We ran GGA-PBEsol on tetragonal LaY2O4I in P4/mmm and found that its c33 is 76.91 GPa, its c44 is 2.12 GPa and its isotropic Poisson ratio (VRH) is 0.352. We ran GGA-PBEsol on tetragonal K2N3Br in P4/mbm and found that its c33 is 36.74 GPa, its c44 is 6.89 GPa, its isotropic Poisson ratio (VRH) is 0.262, its longitudinal wave velocity of the polycrystalline aggregate is 3.655 km/s, its isotropic aggregate V_S is 2.075 km/s and its Θ_D (elastic) is 248.8 K. We ran rev-vdW-DF2 on tetragonal LiTlS in P4/nmm and found that its c33 is 27.71 GPa, its c44 is 6.15 GPa, its isotropic Poisson ratio (VRH) is 0.326, its longitudinal wave velocity of the polycrystalline aggregate is 2.556 km/s, its isotropic aggregate V_S is 1.298 km/s and its Θ_D (elastic) is 155.3 K. We ran GGA-PBEsol on rhombohedral ZnLaLuSiO6 in R3 and found that its c33 is 282.8 GPa, its c44 is 60.10 GPa, its isotropic Poisson ratio (VRH) is 0.310, its longitudinal wave velocity of the polycrystalline aggregate is 5.875 km/s, its isotropic aggregate V_S is 3.085 km/s and its Θ_D (elastic) is 464.7 K. We ran GGA-PBEsol on hexagonal Hf4AsSnN2 in P-6m2 and found that its c33 is 306.9 GPa, its c44 is 124.9 GPa, its isotropic Poisson ratio (VRH) is 0.268, its longitudinal wave velocity of the polycrystalline aggregate is 4.943 km/s, its isotropic aggregate V_S is 2.781 km/s and its Θ_D (elastic) is 368.4 K. We ran GGA-PBEsol on rhombohedral Nb2IrCo3 in R-3m and found that its c33 is 436.9 GPa, its c44 is 122.9 GPa, its isotropic Poisson ratio (VRH) is 0.295, its longitudinal wave velocity of the polycrystalline aggregate is 6.179 km/s, its isotropic aggregate V_S is 3.329 km/s and its Θ_D (elastic) is 469.2 K. When tetragonal PdCuPO in P4/nmm is calculated with GGA-PBEsol, the c33 is 134.2 GPa, the c44 is 12.55 GPa, the isotropic Poisson ratio (VRH) is 0.412, the longitudinal wave velocity of the polycrystalline aggregate is 4.940 km/s, the isotropic aggregate V_S is 1.911 km/s and the Θ_D (elastic) is 260.5 K. When tetragonal Sr2PBr in I41/amd is calculated with DFT-LDA, the c33 is 61.34 GPa, the c44 is 17.43 GPa, the maximum zone-centre phonon frequency ω_max of the modelled cell is 261.8 1/cm, the isotropic Poisson ratio (VRH) is 0.237, the longitudinal wave velocity of the polycrystalline aggregate is 4.194 km/s and the isotropic aggregate V_S is 2.461 km/s. We ran GGA-PBEsol on tetragonal LiBaN in P42/mmc and found that its c33 is 96.62 GPa, its c44 is 13.60 GPa, its isotropic Poisson ratio (VRH) is 0.329, its longitudinal wave velocity of the polycrystalline aggregate is 4.084 km/s, its isotropic aggregate V_S is 2.062 km/s and its Θ_D (elastic) is 253.1 K. We ran GGA-PBEsol on tetragonal In4AlPAs4 in I-4m2 and found that its c33 is 85.17 GPa, its c44 is 39.05 GPa, its isotropic Poisson ratio (VRH) is 0.289, its H_V (empirical estimate) is 4.485 GPa, its longitudinal wave velocity of the polycrystalline aggregate is 4.417 km/s and its isotropic aggregate V_S is 2.406 km/s. When Ti3Mo3C4N2 in P4mm is calculated with GGA-PBEsol, the c33 is 680.4 GPa, the c44 is 149.4 GPa, the isotropic Poisson ratio (VRH) is 0.251, the longitudinal wave velocity of the polycrystalline aggregate is 8.951 km/s, the isotropic aggregate V_S is 5.160 km/s and the Θ_D (elastic) is 795.9 K. We ran GGA-PBEsol on tetragonal HfCuAl in P4/nmm and found that its c33 is 197.1 GPa, its c44 is 32.46 GPa, its directionally averaged bare plasma frequency is 4.412 eV, its ab-plane unscreened plasma frequency is 4.849 eV, its intraband plasma energy for polarisation parallel to the c axis is 3.374 eV and its direction-averaged resistivity scaling figure of merit (ρ_0λ) is 12.34 10⁻¹⁶ Ω m².